Computed values

* orthorhombic AlAuTm (No. 62): r2SCAN plasma frequency 3.69 eV, rms Fermi velocity 4.61 ×10⁵ m/s, resistivity times mean free path 18.2 ×10⁻¹⁶ Ω m², lowest plasma frequency 2.78 eV, highest plasma frequency 4.74 eV, resistivity times mean free path along best axis 10.8 ×10⁻¹⁶ Ω m²
* rhombohedral NpLa3K4Te8 (No. 166): r²SCAN+rVV10 formation energy -1.67 eV/atom
* triclinic C5H15NO6P2 (No. 2): r²SCAN+rVV10 shifted to the HSE06 gap refractive index at 589 nm (at 32° from b) 1.58, refractive index at 589 nm (at 31° from c) 1.59, refractive index at 589 nm (at 59° from c) 1.60
* Nb3NiAl3Ge2 (P-62m): r2SCAN states at the Fermi level 0.26 per eV per atom
* LaAu3Sc4O12 (Im-3): r2SCAN gap slope with pressure 9.7 meV/GPa, calculated gap slope with log volume -1.82 eV, calculated least direct gap slope with log volume -1.97 eV, hydrostatic bulk modulus 189 GPa
* Sr2ZnSnS5 (Cmc21), 119Sn Mössbauer spectrum: r2SCAN isomer shift against CaSnO3 or SnO2 (Sn) 1.18 mm/s, quadrupole splitting (Sn) 0.71 mm/s, field gradient Vzz (Sn) -8.42 ×10²¹ V/m², field gradient's asymmetry (Sn) 0.36
* Ni5P (C2/m): r2SCAN net magnetic moment 0.07 μB/atom
* rhombohedral EuAl2O7B2 (No. 155): r2SCAN magnetisation 0.49 T
* monoclinic SmSrLiS3 (No. 12): r2SCAN mean electron effective mass 0.44 m_e
* trigonal Ga6RuSr2 (No. 164): r2SCAN unscreened plasma energy of free electrons 3.43 eV, least unscreened plasma energy over polarisations 3.26 eV, lowest plasmon 13.38 eV, plasmonic quality −ε1/ε2 at 633 nm 0.52, sunlight absorbed by an opaque piece 34 %, daylight through a 10 nm film 25 %
* triclinic MnCoRbCl6 (No. 1): r²SCAN+U+rVV10 field gradient Vzz (Rb) -3.70 ×10²¹ V/m², field gradient's asymmetry (Rb) 0.19, quadrupole coupling size (Rb) 11.9 MHz, highest NQR line (Rb) 6.01 MHz, field gradient Vzz (Co) 8.19 ×10²¹ V/m², field gradient's asymmetry (Co) 0.53
* rhombohedral InCrB2O6 (No. 148): r²SCAN + SOC orbital moments (spins along c, Cr) -0.025 μB, orbital moments (spins along a, Cr) -0.027 μB